Simulation summary

Compound & Case & Functional & Remark & Result \\
\hline
NO on rhodium(111) with a Me-amd precoverage of 2.5 per nm² & 1.57 nm² cell, Me-amd: N,N'-dimethylacetamidinate & rev-vdW-DF2 & this method missed its lab check on clean surfaces & adsorption energy E$_{ads}$ (negative = bound) -2.91 eV \\
O$_3$ on the GaN(0001) surface with three F atoms per four top-layer Ga & coverage 0.95 × 10¹⁴ cm⁻², molecular state & r²SCAN+rVV10 & not checked against measurements; the gap nearly closes, so it's sensitive to the cell and method; the slab has an unscreened polarization field; a bond of the surface opens & adsorption energy (negative if bound) -1.27 eV \\